First-principles data

CsRbHOCl (P1) | r2SCAN meta-GGA | ΔEf -1.72 eV atom⁻¹
Cu2CdPbS4 (#121) | r2SCAN meta-GGA | lowest zone-center optical phonon frequency (negative if imaginary) 62.49 1/cm
CrAg5 (#65) | DFT (PBEsol) (remark: doubtful: it relaxed to a cell whose proportions differ from the given one's by over 8%) | ΔEf 0.21 eV atom⁻¹
Ta8MnMo (P-1), at 7.5 GPa | r2SCAN meta-GGA | longest Mn–X distance (X = first-shell neighbor) 2.689 Å | dilatation ΔV/V -3.275 %
SrCaO4 (C2), -3% biaxial strain in the (001) plane | DFT (PBEsol) | average volume per atom 13.3 Å³ per atom
Ca2MgAsClI2 (#6) | r2SCAN meta-GGA | mean first-shell distance ⟨R⟩ for the Ca site 2.934 Å
Ga3BN2P2 (#115) | r2SCAN meta-GGA | average volume per atom 13.4 Å³ per atom
palladium(IV) fluoride (#43), +2.4% (001) biaxial strain, out-of-plane dimension fixed | HISS | calculated band gap 3.92 eV
CaZrP2O8 (#12) | MACE-MPA-0 (machine-learned potential) | lowest zone-center optical phonon frequency (negative if imaginary) 67.36 1/cm
TiNb2CN2 (#164) | PBEsol+DMFT | maximum dynamically screened moment of a d shell in the paramagnetic state 0.099 Bohr magnetons | largest equal-time local magnetic moment of any d shell 1.640 Bohr magnetons | quasiparticle mass renormalization 1.128
Al3P2As (I-4m2), +1% biaxial strain in the (110) plane | DFT (PBEsol) | (110) out-of-plane strain -1.040 %
MoPt3 (P63/mmc) | HISS | calculated band gap 0.00 eV
diarsenic triselenide (#12), [010] axis strained uniaxially by -0.5% | r2SCAN+D3(BJ) | lowest zone-center optical phonon frequency (negative if imaginary) 44.74 1/cm
zinc-blende SiGe (F-43m) | GLLB-SC | calculated band gap 0.95 eV; vs experiment: Si0.5Ge0.5 (alloy, amorphous): optical gap 1.45 eV (film, hydrogenated a-Si,Ge:H, about 50 at.% Ge, glow discharge, Tauc plot)
Ca6PdSb2Au3 (#71) | MACE-MPA-0 (machine-learned potential) | speed of sound (shear waves, polycrystal) 1.774 km/s | θD^el 199.7 K
ZnAg3Zr4Bi4 (#107), in the Mg3ZnZr4Bi4 lattice | DFT (PBEsol) | density of electronic states g(E) within roughly 0.4 eV on either side of the Fermi level 0.785 states/eV per atom
Sb2Te2Se (#11) | r2SCAN meta-GGA | directionally averaged hole effective mass (harmonic mean) 0.254 mₑ
Ti3IrGa5 (#189), in the Zr3IrGa5 lattice | DFT (PBEsol) | ρph(300 K) in the ab plane 162.1 μΩ·cm | phonon-limited resistivity along the c axis at room temperature 111.0 μΩ·cm | electron-phonon interaction constant lambda 0.657 | mean free path of electrons at room temperature 1.743 nm
Zr2TiPt3GeSi2 (Imm2) | DFT (PBEsol) | one-third of the trace of the high-frequency dielectric tensor 17.30 | n∞ (orientational average) 4.160
rock-salt NaCl (#225) | DFT (PBEsol) | average lattice thermal conductivity at room temperature 5.550 W/m-K | average lattice thermal conductivity of the isotopically pure crystal at room temperature 5.658 W/m-K; vs experiment: thermal conductivity 7.1 W/(m K) (298 K)
LaY2In3 (P4/mmm) | vdW-DF3-opt1 | B0 61 GPa
MgVO3 (#63), uniaxially strained by -3% along [001], zero transverse strain | SCAN+rVV10 | magnetic moment 0.20 μB/atom
Mo3SnS7Te (#156), uniaxially strained by +1% along [1-100], zero transverse strain | r2SCAN+D3(BJ) | density of electronic states g(E) within roughly 0.4 eV on either side of the Fermi level 0.087 states/eV per atom | strain energy 1.187 meV/atom | uniaxial stress (+ tensile, − compressive) 1.905 GPa
Mg2Cd3S3Te2 (#160) | TASK | calculated band gap 1.57 eV